B4Co5NiSc2 (space group Cmmm, no. 65) / DFT-r2SCAN / N(E) within ~0.4 eV of EF: 0.480 states/eV per atom / highest Γ-point phonon frequency of the simulation cell: 737.6 cm-1
MgSSe2Zn2 (space group I-4m2, no. 119) / DFT-HSE06 / ΔEf: -1.1 eV per atom